First-principles data

Compound & Symmetry & Functional & net magnetization [Bohr magnetons per atom] \\
\hline
orthorhombic trifluorosulfonium tetrafluoroborate & P2$_1$2$_1$2$_1$ & rev-vdW-DF2 & 0.00 \\
WRuOs & Ama2 & r2SCAN & 0.00 \\
tetragonal zirconium tantalum nitride (ZrTa$_2$N) & P4/nmm & r2SCAN & 0.00 \\
monoclinic YSeS & P2$_1$/c & r2SCAN & 0.00 \\
CdBe3Te4 & I-42m & r2SCAN & 0.00 \\
orthorhombic CsCuAuNbTe$_4$ & Pna2$_1$ & r2SCAN+rVV10 & 0.00 \\
monoclinic Rb$_2$GeSbS$_4$I & P2$_1$ & r2SCAN+rVV10 & 0.00 \\
orthorhombic nickel tellurite & Pnma & r2SCAN+U & 0.00 \\
HgVO3 & P-1 & r2SCAN & 0.00 \\
Ba2ZrTeO6 & Fm-3m & r2SCAN & 0.00 \\
Mg2PdAg & Fm-3m & r2SCAN & 0.00 \\
trigonal barium antimonate & P-31m & r2SCAN & 0.00 \\
rhombohedral copper iridium oxide (CuIrO$_2$) & R-3m & r2SCAN & 0.00 \\
TiTaO4 & I41md & r2SCAN+U & 0.00 \\
ZrSn2O6 & Pbcn & r2SCAN & 0.00 \\
tetragonal aluminum antimonate & P-42$_1$m & r2SCAN & 0.00 \\